DFT results

1. 4H-SiC (P63mc), S on C's site next to a vacancy of Si, 4H polytype, charge 0, spin 1, on the hexagonal site of C and the hexagonal site of Si, about Cs symmetry, nucleus: Si with 4 C at 1.82 to 1.92 Å, 3.69 Å from the atom with the most spin, mean of 2 alike: DD-PBE0 on HSE06 geometries Voronoi atomic spin population ρ 0.009 electrons
2. HfO2 (Pca21, #29), Ti-F pair (Ti_{Hf}–F_{O}), charge 0, spin 1/2, on the O site with 3 Hf at a mean 2.10 Å, about C1 symmetry, nucleus: Hf with 7 O at 2.04 to 2.23 Å, 3.33 Å from the atom with the most spin: r²SCAN on HSE06 geometries (remark: the electron may be partly the host's own) Voronoi atomic spin population ρ 0.004 electrons